{"compound": "In₂AlP₂As(100) slab", "space_group": "Imm2", "system": "8.3 Å thick layer", "method": "DFT (PBE)", "ionization potential [eV]": 5.34}
{"compound": "Ni2GeSi", "system": "(010) film, about 12 Å thick (on the ordered crystal's own axes), with Ta for the outermost Ge", "method": "DFT (LDA)", "work function [eV]": 4.69}